Simulation summary

## amorphous SiO2 surface with an OH density of 4.1 nm⁻², reaction O-H* + HfCp2Cl2 → O-Hf(C5H5)Cl2* + CpH (HfCp2Cl2 = dichlorobis(cyclopentadienyl)hafnium), supercell area 1.45 nm², p_gas = 10 Pa
transition-state theory on HSE06-D3(BJ)//r2SCAN+rVV10 results
remark: r2SCAN+rVV10 missed its lab check on sticking probabilities; a higher saddle may lie on the way; one patch of a glass that a learned potential made; the adsorbed and transition states count from slightly different forms of the surface; the slab has a lower form; with estimated vibrations
log10 of the rate constant of the reaction from the adsorbed state in s⁻¹ (250 °C): -3.1